[r²SCAN] hexagonal La2O3 (space group P-3m1), Ru on La's site (remark: this charge state isn't settled): Bader charge of the Ru atom in charge state +5 = 2.21 e
[r²SCAN] luzonite Ga3AlAs4 (space group P-43m), Ru on Ga's site, an ordered alloy (remark: this charge state isn't settled): Bader charge of the Ru atom in charge state -1 = 0.11 e
[r²SCAN] cubic Sc2O3 (space group Ia-3), interstitial Ru: Bader charge of the Ru atom in charge state +3 = 1.33 e, Bader charge of the Ru atom in charge state +2 = 0.96 e, Bader charge of the Ru atom in charge state +1 = 0.60 e, Bader charge of the Ru atom in charge state 0 = 0.23 e